Computed values

crystal; functional; result
P63/mmc Zr2InN(0001) on I41/a SrWO4(101); r2SCAN+rVV10; "shortest nearest-neighbor distance across the interface 2.09 Å; dipole-induced potential shift at the interface 2.36 eV"
Pnma BaCu2Se2(001) on P4mm PbTiO3(100); r2SCAN+rVV10; "W_sep 0.93 J m-2; shortest nearest-neighbor distance across the interface 2.52 Å; dipole-induced potential shift at the interface -0.62 eV"